With r2SCAN+rVV10, we obtain for CoHf6Sb2 (space group P-62m, no. 189) (partner: Mg(0001)) a work of adhesion to Mg(0001) (r2SCAN+rVV10) of 2.25 J/m^2 and a wetting ratio with the magnesium (0001) surface calculated using r2SCAN with the rVV10 van der Waals correction of 1.59.
Calculations on Nd2PtSi3 (space group Fmmm) (partner: Mg(0001), face: (0 0 1)) with r2SCAN+rVV10 yield a work of adhesion to Mg(0001) (r2SCAN+rVV10) of 2.15 J/m^2.
Calculations on ThBa3N2Br (space group R3m, no. 160) (partner: Mg(0001)) with r2SCAN+rVV10 yield a work of adhesion to Mg(0001) (r2SCAN+rVV10) of 1.55 J/m^2.
With r2SCAN+rVV10, we obtain for Ba5As3Br (space group P63/mcm, no. 193) (partner: Mg(0001)) a work of adhesion to Mg(0001) (r2SCAN+rVV10) of 0.97 J/m^2.